DFT results

rev-vdW-DF2 predicts that a Bi dopant on a Mn site (12-fold site) in Mn₄N in Pm3̄m, no. 221 (x_Bi = 6.25%) (remark: doubtful: the run may have ended in a false, metastable or unconverged electronic or spin state) has a N(E) within ~0.4 eV of EF of 1.229 states/eV per atom, a net magnetic moment of the simulation cell (spin only) of 0.009 Bohr magnetons and a largest local spin magnetic moment μ_spin of 0.000 Bohr magnetons. DFT-r2SCAN gives a neutral Lu monovacancy (site 4 of 4) in Ca₃Lu₄O₉ in R3, no. 146 (32-atom supercell) a net magnetic moment of the simulation cell (spin only) of 3 Bohr magnetons and a largest local spin magnetic moment μ_spin of 0.435 Bohr magnetons.